| crystal | system | theory | remark | trap energy E_T − E_V for the +3/+2 transition, with respect to the a-InGaZnO4 valence band [eV] |
|---|---|---|---|---|
| missing O atom with N added, near the boundary of amorphous SiO2 on amorphous InGaZnO4 (model 2) | 1.7 Å into the amorphous SiO2 from interface 1 | HSE06 | one site in one model; one charge is only metastable; includes a wider rearrangement of the stack; this method missed its lab check | -0.44 |